Task: estimate the MACE-MPA-0 (machine-learned potential) result for zinc metasilicate ilmenite (+1.5% uniaxial strain along [1-100], other dimensions held).
Answer: E(ε) − E(0) 2.381 meV per atom and axial stress under uniaxial loading (tensile positive) 5.361 GPa

Q: What does DFT-LDA give for Bi2Sb2S3Te3 in R3m (+3% biaxial strain in the (001) plane, other dimensions held)?
A: The E(ε) − E(0) is 17.96 meV per atom and the average in-plane stress (tensile positive) is 3.248 GPa.

Task: estimate the SevenNet-0 (machine-learned potential) result for Fe1 Pt3 in P4/mmm (-1.6% uniaxial strain along [001]).
Answer: E(ε) − E(0) 1.096 meV per atom and axial stress under uniaxial loading (tensile positive) -1.459 GPa

Task: estimate the RPBE result for rock-salt indium nitride in Fm-3m (+1.5% biaxial strain in the (001) plane).
Answer: E(ε) − E(0) 3.980 meV per atom and average in-plane stress (tensile positive) 3.214 GPa

Task: estimate the r²SCAN+D3(BJ) result for S5 Se3 Sn2 Ti2 in Pm (-2.4% uniaxial strain along [100]).
Answer: E(ε) − E(0) 3.999 meV per atom and axial stress under uniaxial loading (tensile positive) -2.418 GPa

Task: estimate the MS2 result for wurtzite copper(I) iodide in P6_3mc (+2% uniaxial strain along [0001]).
Answer: E(ε) − E(0) 2.134 meV per atom and axial stress under uniaxial loading (tensile positive) 1.284 GPa

Q: What does GGA-PBEsol give for Y2Re4SiGeC2 in Amm2 (-3.6% biaxial strain in the (001) plane)?
A: The E(ε) − E(0) is 43.80 meV per atom and the average in-plane stress (tensile positive) is -12.30 GPa.

Q: What does SevenNet-l3i5 (machine-learned potential) give for Br3 Cs1 V1 in P6_3/mmc (+4.5% biaxial strain in the (10-10) plane, other dimensions held) (remark: not the ground state)?
A: The E(ε) − E(0) is 11.12 meV per atom and the average in-plane stress (tensile positive) is 1.048 GPa.

Q: What does PBE+D3(BJ) give for Hf2 S1 Se5 Zr1 in P3m1 (+0.5% biaxial strain in the (0001) plane)?
A: The E(ε) − E(0) is 0.495 meV per atom and the average in-plane stress (tensile positive) is 0.709 GPa.

Q: What does PET-OMAD-S (machine-learned potential) give for GaAl4Sb5 in R3m (+0.75% biaxial strain in the (0001) plane)?
A: The E(ε) − E(0) is 1.128 meV per atom and the average in-plane stress (tensile positive) is 0.817 GPa.

Q: What does GGA-PBEsol give for Hf1 O6 Pb2 Ti1 in Fm-3m (-1.2% uniaxial strain along [110])?
A: The E(ε) − E(0) is 0.817 meV per atom and the axial stress under uniaxial loading (tensile positive) is -1.948 GPa.

Task: estimate the MACE-MPA-0 (machine-learned potential) result for Hf2 Ni1 Pt1 Sn2 in R3m (-0.75% biaxial strain in the (0001) plane).
Answer: E(ε) − E(0) 1.749 meV per atom and average in-plane stress (tensile positive) -1.858 GPa

Q: What does r²SCAN give for In2Ga3N5 in R3m (+4.5% shear strain between [1-100] and [11-20])?
A: The E(ε) − E(0) is 7.475 meV per atom and the stress in shear is 4.059 GPa.

Q: What does SevenNet-l3i5 (machine-learned potential) give for InGaN2 in Cm (-0.5% uniaxial strain along [001])?
A: The E(ε) − E(0) is 0.179 meV per atom and the axial stress under uniaxial loading (tensile positive) is -0.825 GPa.

Q: What does PET-OMat-S (machine-learned potential) give for NaBiS2 in I41/amd (+3% biaxial strain in the (001) plane, other dimensions held)?
A: The E(ε) − E(0) is 17.91 meV per atom and the average in-plane stress (tensile positive) is 3.631 GPa.

Q: What does MACE-MPA-0 (machine-learned potential) give for C1 Ge4 Si5 in Imm2 (+1.5% biaxial strain in the (001) plane)?
A: The E(ε) − E(0) is 2.473 meV per atom and the average in-plane stress (tensile positive) is 1.362 GPa.